Q: What does HSE06 give for Si on Ga's site next to a vacancy of N in wurtzite GaN [P63mc]?
A: The binding energy (positive if they attract) (Fermi level at mid-gap) is -1.35 eV, the binding energy (positive if they attract) (Fermi level at the conduction band's bottom) is -0.14 eV and the binding energy (positive if they attract) (between neutral defects) is -0.14 eV.

Q: What does r2SCAN give for a defect pair of substitutional Ga and substitutional Si in germanium?
A: The binding energy (positive if they attract) (Ga_Ge(-1) + Si_Ge(0) → Ga_Ge–Si_Ge(-1)) is -0.03 eV.